Calculated properties

Crystal, Case, Theory, Remark, Result
"heavily tin-doped ZnO (P63mc, 2.78% of the zinc replaced, 1.2×10²¹ dopant atoms/cm³)", "periodic array of neutral dopants, at the undoped r2SCAN lattice, no spin-orbit coupling", HSE06 on r2SCAN geometries, not checked against measurements; one dopant per cell can't show mixed charge states, number of free carriers per dopant in the host's bands 0.00
"hexagonal SiC (4H, P6₃mc) containing 7.6×10²⁰ Al atoms/cm³ in place of 1.56% of the C atoms", "periodic array of neutral dopants, site beside 4 Si (hexagonal), at the undoped r2SCAN lattice, site symmetry 3m, no spin-orbit coupling", LAK on r2SCAN geometries, "not checked against measurements; another form is close in energy, and other methods may prefer it; one dopant per cell can't show mixed charge states", number of free carriers per dopant in the host's bands 0.00
SiGe (F-43m) with Sn on 3.7% of the Ge sites (8.7×10²⁰ cm⁻³), "ordered alloy, periodic array of neutral dopants, at the undoped r2SCAN lattice, no spin-orbit coupling", HSE06 on r2SCAN geometries, not checked against measurements, number of free carriers per dopant in the host's bands 0.00; calculated band gap of the undoped host 1.100 eV; calculated gap between the doped cell's filled and empty bands (at the sampled k-points) 1.067 eV
In2O3 (Ia-3) with Tl on 6.25% of the In sites (1.9×10²¹ cm⁻³), "periodic array of neutral dopants, site beside 6 O, at the undoped r2SCAN lattice, site symmetry 2, no spin-orbit coupling", LAK on r2SCAN geometries, "not checked against measurements; another form is close in energy, and other methods may prefer it", number of free carriers per dopant in the host's bands 0.00
F-43m GaAs with [N_As] = 1.4×10²¹ cm⁻³ (6.25% of As sites), "periodic array of neutral dopants, at the undoped r2SCAN lattice, no spin-orbit coupling", TASK on r2SCAN geometries, not checked against measurements, number of free carriers per dopant in the host's bands 0.00
"heavily calcium-doped ZnO (P63mc, 2.78% of the zinc replaced, 1.2×10²¹ dopant atoms/cm³)", "periodic array of neutral dopants, at the undoped r2SCAN lattice, no spin-orbit coupling", TASK on r2SCAN geometries, not checked against measurements, number of free carriers per dopant in the host's bands 0.00
"zinc-blende SiC (3C, F-43m) with 6.25% In substitution on the C sublattice (3.0×10²¹ dopants/cm³)", "periodic array of neutral dopants, at the undoped r2SCAN lattice, no spin-orbit coupling", HSE06 on r2SCAN geometries, not checked against measurements; one dopant per cell can't show mixed charge states, number of free carriers per dopant in the host's bands 0.00
"Si-doped Ge (Fd-3m, 3.12 at.% substitutional Si, 1.4×10²¹ cm⁻³)", "periodic array of neutral dopants, at the undoped r2SCAN lattice, no spin-orbit coupling, conduction band edge taken at L", TASK on r2SCAN geometries, not checked against measurements, number of free carriers per dopant in the host's bands 0.00
ZnO (P63mc) with Mg on 6.25% of the Zn sites (2.6×10²¹ cm⁻³), "periodic array of neutral dopants, at the undoped r2SCAN lattice, no spin-orbit coupling", LAK on r2SCAN geometries, not checked against measurements, number of free carriers per dopant in the host's bands 0.00
"Al-doped InGaZnO₄ (R3m, 11.1% of Ga sites substituted, 1.4×10²¹ cm⁻³)", "crystal with Ga and Zn in separate layers, periodic array of neutral dopants, at the undoped r2SCAN lattice, no spin-orbit coupling", HSE06 on r2SCAN geometries, not checked against measurements, number of free carriers per dopant in the host's bands 0.00; calculated band gap of the undoped host 2.995 eV; calculated gap between the doped cell's filled and empty bands (at the sampled k-points) 3.041 eV
"hexagonal SiC (4H, P6₃mc) containing 3.8×10²⁰ Ge atoms/cm³ in place of 0.781% of the Si atoms", "periodic array of neutral dopants, site beside 4 C (hexagonal), at the undoped r2SCAN lattice, site symmetry 3m, no spin-orbit coupling", r2SCAN, "not checked against measurements; another form is close in energy, and other methods may prefer it", number of free carriers per dopant in the host's bands 0.00
"monoclinic β polymorph of Ga₂O₃ (C2/m) with Ga-site In doping (site fraction 4.17%, dopant density 1.6×10²¹/cm³)", "periodic array of neutral dopants, site beside 6 O, at the undoped r2SCAN lattice, site symmetry m, no spin-orbit coupling", r2SCAN, not checked against measurements, number of free carriers per dopant in the host's bands 0.00